* hcp platinum (space group P6$_3$/mmc): SCAN+rVV10 average DOS within approximately ±0.2 eV of the Fermi level 1.304 states/eV per atom